Calculated properties

Task: estimate the GGA-PBE result for SbFeO3 (R3c) (+0.75% shear strain between [11-20] and [0001]).
Answer: largest atomic spin magnetic moment 3.683 μB

Q: What does MACE-MPA-0 (machine-learned potential) give for Bi2RuFeO6 (R3)?
A: The B0 is 104 GPa.

Q: What does vdW-DF-C09 give for VRuSi (P6̄2m)?
A: The density of states N(E) averaged over approximately EF ± 0.2 eV is 1.129 states/eV per atom, the spin polarization near the Fermi level is 18.47 % and the largest atomic spin magnetic moment is 0.584 μB.

Task: estimate the r²SCAN result for GaAl₂N₃ (P6₃mc) (remark: without LO-TO splitting).
Answer: maximum zone-center phonon frequency (no LO-TO splitting) 866 1/cm

Task: estimate the PET-OMat-S (machine-learned potential) result for ordered Sn₀.₅Ge₀.₅Se₀.₂₅Te₀.₇₅ (Cm) (+1.6% uniaxial strain along [001]).
Answer: volume per atom 30 A^3/atom

Q: What does GGA-PBE give for CdZn3O4 (Amm2) (remark: doubtful: the gap is so narrow that the bands may be inverted)?
A: The hole effective mass (harmonic mean over directions) is 0.172 m_e.

Q: What does r²SCAN give for sodium manganese dioxide (P1̄) (-0.5% uniaxial strain along [001]) (remark: doubtful: it includes the strain energy of another functional's geometry)?
A: The total energy per atom referenced to zero strain is -0.523 meV per atom.

Q: What does GFN1-xTB (tight binding) give for NbMoS₂Se₂ (P3m1) (-1.6% biaxial strain in the (0001) plane)?
A: The volume per atom is 17 A^3/atom.